Computed values

According to r²SCAN, CaPtGa4 (Cmcm) has a cell volume per atom of 18 A^3/atom. According to r2SCAN+rVV10, cesium astatide (Pm-3m) has a cell volume per atom of 50 A^3/atom.